Compound  System  Method  Remark  Work function after adsorption [eV]
bare Cu(111)  adsorbed product of the step AlHMe2 → AlMe2* + H*, coverage 1.14 per nm²  r²SCAN on r²SCAN+rVV10 geometries  the product may have lower forms  4.63